Calculated properties

Task: estimate the rev-vdW-DF2 result for the reaction Rh(EtCp)(chd)* + H* → Rh(chd)* + EtCpH* on Rh(100) (EtCpH: 1-ethylcyclopentadiene, chd: 1,3-cyclohexadiene) (remark: this method missed its lab check; the path may rise further; only an estimate, as no saddle converged).
Answer: activation barrier from the separately adsorbed reactants 0.23 eV

Task: estimate the optB88-vdW//rev-vdW-DF2 result for the reaction CH3OH* + O* → CH3O* + OH* on Mo(110) precovered with 10.7 O per nm² (simulation cell of 1.12 nm² in the surface plane) (remark: the same calculation in rev-vdW-DF2 missed its lab check on clean surfaces' barriers; the layer has a lower arrangement that the search missed; the layer rearranges into a higher form than its reference, and a lower one may exist).
Answer: activation barrier from the separately adsorbed reactants 0.62 eV and energy of the transition state less that on the clean surface, both relative to the gas 0.75 eV

Q: What does optB88-vdW//rev-vdW-DF2 give for the reaction Ru(CH2CHCHCH2)(CO)3* + O* → Ru(CH2CHCHCH)(CO)3* + OH* on Ru(0001) precovered with 10.1 O per nm² (simulation cell of 1.59 nm² in the surface plane) (remark: the same calculation in rev-vdW-DF2 missed its lab check on clean surfaces' barriers; a ligand is bound by another atom than usual)?
A: The activation barrier from the separately adsorbed reactants is 1.53 eV.

Task: estimate the rev-vdW-DF2 result for the reaction cyclo[CCCH2CH2CHCHCH2CH2]* + O* → cyclo[CCCH2CH2CCHCH2CH2]* + OH* on Ir(100) (remark: this method missed its lab check).
Answer: activation barrier from the separately adsorbed reactants 1.07 eV